DFT results

## gaseous SiHFI2, name: fluorodiiodosilane
CCSD(T)//ωB97X-D3(BJ) results
remark: not checked against measurements
EA_ad: 1.11 eV
E(neutral) − E(anion) at the anion's equilibrium geometry: 2.47 eV

## Ru(OH)₃⁺ formation via neutral loss of OH from Ru(OH)₄⁺ in the gas phase
ωB97M-V//ωB97X-D3(BJ) results
remark: not checked against measurements
energy of dissociation at 0 K: 2.57 eV

## reaction MoH2Cp2(g) + 2 SiH4(g) → MoSi2(s) + 2 CpH(g) + 4 H2(g)
rev-vdW-DF2 results
remark: this method missed its lab check, putting depositions too far uphill
electronic reaction energy ΔE_r: -1.60 eV
thermodynamic driving force as ΔG of reaction at 200 °C, each gas at 1 bar: -3.39 eV
thermodynamic driving force as ΔG of reaction at 300 °C, each gas at 1 bar: -3.75 eV
thermodynamic driving force as ΔG of reaction at 400 °C, each gas at 1 bar: -4.12 eV

## In-Ga-Zn oxide (amorphous, 1:1:2 metal atomic ratio), Zn atom (bonded to 3 O; to 4 O without the defect; 1.74 Å from the defect) at an O vacancy (charge 0; the missing O was bonded to 1 Ga and 3 Zn; nearest metals Ga at 1.4 Å, Zn at 1.7 Å, Zn at 2.0 Å, Zn at 2.2 Å and In at 2.9 Å)
LAK on r²SCAN geometries results
remark: such values missed their lab check; a learned potential made the glass
zinc-67 quadrupolar coupling C_Q: 6.3 MHz

## electron-impact fragmentation of SbOF gas into the cation SbF⁺ and the atomic anion O⁻
ωB97M-V//ωB97X-D3(BJ) results
remark: not checked against measurements
0 K thermochemical threshold energy: 11.69 eV

## clean Cu(111), reaction Hf(NMe2)4 → Hf(NMe2)3* + NMe2* (Hf(NMe2)4 = tetrakis(dimethylamido)hafnium) at a full inhibitor layer of 1-octanethiol (bound by OctSH → C8H17S* + ½ H2; 6.1 per nm²), less one molecule per cell,, 1.48 nm² cell, gas at 10 Pa
transition-state theory on optB88-vdW//r²SCAN+rVV10 results
remark: not checked against measurements; a surface atom is drawn up, over an unknown barrier; from a constrained structure, not a true saddle; the final products' energy is unknown; the inhibitors move aside, over an unknown barrier; with estimated vibrations
log10 of the site-normalised net rate (s⁻¹) at 150 °C, parallel reactions not considered: -79.9
log10 of the site-normalised net rate (s⁻¹) at 250 °C, parallel reactions not considered: -65.7
log10 of the site-normalised net rate (s⁻¹) at 350 °C, parallel reactions not considered: -56.0

## the aqueous equilibrium [CrOF4(OH)]⁻ + HF ⇌ [CrOF5]⁻ + H2O
PBE0-D3(BJ)/SMD//B3LYP-D4 with no outer waters results
remark: not checked against measurements, and ωB97M-V/SMD's mean absolute error on binding constants is 8.1 log units
log10 equilibrium constant (25 °C): -2.5

## 180° ferroelectric domain wall lying in the (11-20) plane of wurtzite Ga₀.₆₂₅Sc₀.₃₇₅N, the armchair inversion boundary, one random arrangement of 240 sites
PBEsol on r²SCAN+rVV10 geometries results
remark: not checked against measurements
domain-wall energy: 220 mJ/m²
average barrier to domain-wall displacement by one step with the wall constrained to stay planar: 144 mJ/m²

## Si-terminated MnP-type RhSi(011) with S substituted for one Rh atom 0.8 Å below the surface, axes b < a < c, S relaxes off the site
BEEF-vdW on rescaled rev-vdW-DF2 geometries results
remark: the same calculation in rev-vdW-DF2 missed its lab check on pure metals
substitution energy of S for Rh (S referenced to gas-phase H₂S minus H₂, Rh to solid Rh): 1.48 eV
seg. energy (ref. like site at depth 3.3 Å, negative favors this site): -1.42 eV

## monolayer H-MoTe2 on a polar monolayer of CuInP2S6, √3×√3 on 1×1 cells, rotated by 30°, the polar layer strained to fit, the polar layer's dipole away from H-MoTe2, which lies on its side without the Cu
rev-vdW-DF2 with spin-orbit coupling results
remark: not checked against measurements
valence band offset (H-MoTe2's edge minus the polar layer's): 1.335 eV
valence band edge of H-MoTe2 relative to the vacuum below the polar layer: -4.650 eV
conduction band offset (H-MoTe2's edge minus the polar layer's): 0.729 eV
conduction band edge of H-MoTe2 relative to the vacuum below the polar layer: -3.621 eV

## amorphous TiO2 with 4.1 OH per nm², reaction O-H* + MoO2Cl2 → O-MoO2Cl* + HCl, 1.46 nm² cell, gas at 10 Pa
transition-state theory on optB88-vdW//r²SCAN+rVV10 results
remark: r2SCAN+rVV10 missed its lab check on sticking probabilities; a higher saddle may lie on the way; one patch of a glass that a learned potential made
Arrhenius activation energy for reaction from the adsorbed state (250 °C): 0.36 eV
log10(k/s⁻¹) from the adsorbed state at 250 °C: 10.1
log10 of the rate constant of the reverse reaction in s⁻¹ at 250 °C: 10.3
log10 of the reaction probability at 250 °C: 0.0

## C2/m β-Ga₂O₃ with 2.5% Ti substitution on the Ga sublattice (9.5×10²⁰ dopants/cm³), periodic array of neutral dopants, site beside 6 O, at the undoped r2SCAN lattice, no spin-orbit coupling
LAK on r²SCAN geometries results
remark: not checked against measurements; dopant states pin the Fermi level, so the carrier count is an estimate
mean energy of the second-lowest majority-spin Ti d level in the conduction band (above the valence band edge): 4.70 eV
bottom of the second-lowest majority-spin Ti d level in the conduction band (above the valence band edge): 4.57 eV
top of the second-lowest majority-spin Ti d level in the conduction band (above the valence band edge): 4.81 eV
filling of the second-lowest majority-spin Ti d level in the conduction band: 0.0 %
share on Ti of the second-lowest majority-spin Ti d level in the conduction band: 80 %

## binding of F⁻ to [RuF₄(H₂O)₂]⁻ in water to give [RuF₅(H₂O)]²⁻ and H₂O
r²SCAN-D4/SMD//B3LYP-D4 with no outer waters results
remark: the same calculation in ωB97M-V/SMD missed its lab check; the method's mean absolute error on like measurements is 8.8 log units
base-10 logarithm of the binding constant K at 25 °C: 7.8

## cubic boron arsenide (F-43m, no. 216), Mo at the B position (MoB)
r²SCAN results
remark: the spin is unsure
no. of unpaired electrons for defect charge +1: 2
no. of unpaired electrons for defect charge 0: 1
no. of unpaired electrons for defect charge -1: 0.0
m_loc(Mo), q = +1, PAW-sphere projection: 1.68 Bohr magnetons
m_loc(Mo), q = 0, PAW-sphere projection: 0.82 Bohr magnetons

## gas-phase reaction Te(OMe)2 + H2O → Te(OH)(OMe) + MeOH
transition-state theory on ωB97M(2)//PBE0-D3(BJ) results
remark: not checked against measurements; the barrier from the reactants' complex may be much higher
log10 of the pseudo-first-order rate constant in s⁻¹ at 100 Pa of co-reactant and 200 °C: -4.1
log10 of the pseudo-first-order rate constant in s⁻¹ at 100 Pa of co-reactant and 300 °C: -3.0
log10 of the pseudo-first-order rate constant in s⁻¹ at 100 Pa of co-reactant and 400 °C: -2.2

## dissociative attachment process e + AlH(NH₂) → H⁻ + Al(NH₂) in the gas phase
CCSD(T)//ωB97X-D3(BJ) results
remark: not checked against measurements
0 K thermochemical threshold energy: 1.02 eV